Formula, Space group, System, Functional, Remark, Result
3C-silicon carbide, -, "B–vacancy complex (B_C–v_C), energetically preferred configuration in each charge state", DD-r2SCAN, not checked against measurements, "(+/0) defect level above the top of the valence band 2.11 eV; dε(+1/0)/dP, referenced to the VBM -5 meV/GPa; pressure coefficient of E_C − ε(+1/0) 3 meV/GPa"
HfO2, Pca21, "Se on O's site, on the 4a site with 3 Hf + 1 O neighbours at a mean 2.21 Å", G0W0 from r2SCAN + r2SCAN relaxation energies, the host's gap may be too narrow; the carriers probably lie mostly on the host's atoms; not converged with the cell's size; not checked against measurements, (2+/0) defect level above the top of the valence band 2.14 eV